Simulation summary

crystal & system & method & remark & initial-state coadsorption energy E_coads for both molecules (negative values indicate binding) [eV] & reaction energy ΔE = E(separated products) − E(separated reactants) [eV] & ΔE_rxn (separated reactants → separated products, most favourable site found) [eV] & reaction energy from the separated reactants to the adsorbed products, before desorption [eV] \\
\hline
amorphous SiO2 (4.1 OH/nm²) & etch step (*O)SiF3 + HF(g) + HF(g) → *OH + HF(g) + SiF4(g) (HF breaking the last Si-O back bond, with a second HF as the proton's relay; once the site has reacted with 2 HF), bonded neighbors of one Si in the initial state: F (1.56 Å), F (1.57 Å), F (1.57 Å), O (1.60 Å), lateral cell area 1.45 nm² & ωB97M-V//r2SCAN+rVV10 & not checked against measurements; one patch of a glass that a learned potential made; one site of one small amorphous model; the surface is metastable, as it has a lower form & -0.93 & 0.02 & -0.16 & -0.75 \\